TlCa2PuCl8 in P2/m
functional: r2SCAN+U
other spins edge below the valence band top: 0.33 eV
other spins edge above the conduction band bottom: 1.66 eV

trigonal BaHgUBr6 in P-31c
functional: r2SCAN+rVV10
other spins edge below the valence band top: 0.18 eV
other spins edge above the conduction band bottom: 0.88 eV

monoclinic Ba4Co6F19 in C2
functional: r2SCAN+U
other spins edge below the valence band top: 2.23 eV
other spins edge above the conduction band bottom: 0.02 eV

triclinic (NH4)2Cu2P6O18·8H2O in P-1
functional: r2SCAN+U+rVV10
other spins edge below the valence band top: 0.35 eV
other spins edge above the conduction band bottom: 2.49 eV

Prussian blue analogue CsMnCr(CN)6
functional: r2SCAN
other spins edge below the valence band top: 1.72 eV
other spins edge above the conduction band bottom: 1.71 eV

monoclinic MgCrSnCl6 in Cc
functional: r2SCAN+U+rVV10
other spins edge below the valence band top: 1.21 eV
other spins edge above the conduction band bottom: 1.13 eV

triclinic Ce6CoBr10 in P-1
functional: r2SCAN+rVV10
other spins edge below the valence band top: 0.11 eV
other spins edge above the conduction band bottom: 0.27 eV

Rb2Pu2O7 in Imma
functional: r2SCAN+U
other spins edge below the valence band top: 1.02 eV
other spins edge above the conduction band bottom: 0.73 eV

monoclinic La2UPuN6 in P21/c
functional: r2SCAN
other spins edge below the valence band top: 0.19 eV
other spins edge above the conduction band bottom: 0.56 eV

CsMoF6 in Immm
functional: r2SCAN+U
other spins edge below the valence band top: 2.99 eV
other spins edge above the conduction band bottom: 0.53 eV

C12H34Gd2N2O26P4 in P-1
functional: r2SCAN+rVV10
other spins edge below the valence band top: 0.01 eV
other spins edge above the conduction band bottom: 0.00 eV

triclinic ZnCr2VO6 in P1
functional: r2SCAN+U
other spins edge below the valence band top: 1.60 eV
other spins edge above the conduction band bottom: 0.72 eV

Na3Ni2SnO6 in P-1
functional: r2SCAN+U
other spins edge below the valence band top: 0.69 eV
other spins edge above the conduction band bottom: 1.89 eV

triclinic Na14Fe2O9 in P-1
functional: r2SCAN+U
other spins edge below the valence band top: 1.39 eV
other spins edge above the conduction band bottom: 0.17 eV

triclinic C5H18CeClO10 in P-1
functional: r2SCAN+rVV10
other spins edge below the valence band top: 3.02 eV
other spins edge above the conduction band bottom: 0.78 eV

monoclinic Cs2KSnF8 in P2/m
functional: r2SCAN
other spins edge below the valence band top: 0.07 eV
other spins edge above the conduction band bottom: 3.90 eV

rhombohedral Rb2CdU3S8 in R3m
functional: r2SCAN+rVV10
other spins edge below the valence band top: 1.62 eV
other spins edge above the conduction band bottom: 0.84 eV

monoclinic SrV6O11 in Cc
functional: r2SCAN+U
other spins edge below the valence band top: 0.03 eV
other spins edge above the conduction band bottom: 0.81 eV

trigonal AgUBr6 in P-31m
functional: r2SCAN+rVV10
other spins edge below the valence band top: 0.03 eV
other spins edge above the conduction band bottom: 0.39 eV

Cu(IO3)2 in P21/m
functional: r2SCAN+rVV10
other spins edge below the valence band top: 0.41 eV
other spins edge above the conduction band bottom: 1.59 eV

tetragonal ScPaV2O8 in I-4
functional: r2SCAN
other spins edge below the valence band top: 2.43 eV
other spins edge above the conduction band bottom: 0.59 eV

CsCoRuF6 in P-1
functional: r2SCAN+U
other spins edge below the valence band top: 0.36 eV
other spins edge above the conduction band bottom: 0.93 eV

monoclinic Rb3UNp2S6 in C2/m
functional: r2SCAN+rVV10
other spins edge below the valence band top: 2.68 eV
other spins edge above the conduction band bottom: 0.48 eV

Cs2KRuF6 in Fm-3m
functional: r2SCAN
other spins edge below the valence band top: 0.37 eV
other spins edge above the conduction band bottom: 1.58 eV

trigonal Mo3SeBr7 in P3m1
functional: r2SCAN+U+rVV10
other spins edge below the valence band top: 0.66 eV
other spins edge above the conduction band bottom: 0.31 eV

rhombohedral NiTcF6 in R-3
functional: r2SCAN+U
other spins edge below the valence band top: 1.71 eV
other spins edge above the conduction band bottom: 0.66 eV

monoclinic SrNp2S5 in P21/c
functional: r2SCAN
other spins edge below the valence band top: 0.25 eV
other spins edge above the conduction band bottom: 1.09 eV

orthorhombic Rb3(O2)F2 in Immm
functional: r2SCAN
other spins edge below the valence band top: 0.46 eV
other spins edge above the conduction band bottom: 2.77 eV

tetragonal CaAgCl4 in I41md
functional: r2SCAN+rVV10
other spins edge below the valence band top: 0.36 eV
other spins edge above the conduction band bottom: 4.08 eV

monoclinic C17H13CuN3O6 in C2
functional: r2SCAN+rVV10
other spins edge below the valence band top: 0.08 eV
other spins edge above the conduction band bottom: 0.93 eV

rhombohedral ZnCr2TiO6 in R3
functional: r2SCAN+U
other spins edge below the valence band top: 1.07 eV
other spins edge above the conduction band bottom: 0.01 eV

tetragonal AgCr2PaO8 in I-4m2
functional: r2SCAN
other spins edge below the valence band top: 1.02 eV
other spins edge above the conduction band bottom: 0.05 eV